[hybrid DFT (HSE06)] InSnI3 (C2/m), (001) surface, 11.6 Å film: E_vac − E_CBM = 3.56 eV